We ran r2SCAN on rhombohedral V2Co3Zn2 (space group No. 166) and found that its nearest neighbours (V–Co) is 2.29 Å and its nearest neighbours (Co–Zn) is 2.47 Å.